{"formula": "θ-TaN", "sg": "P-6m2", "xc": "r2SCAN meta-GGA", "average linear CTE at 1000 K [ppm/°C]": 5.6, "average linear CTE at 1300 K [ppm/°C]": 5.7}
{"formula": "WC-type MoN", "xc": "r2SCAN meta-GGA", "average linear CTE at 1000 K [ppm/°C]": 9.5, "average linear CTE at 1300 K [ppm/°C]": 9.6}